First-principles data

tetragonal CuCeAsH (102) surface (space group P4/nmm), slab: large by RPBE → oxygen adsorption energy calculated with the RPBE functional -2.221 eV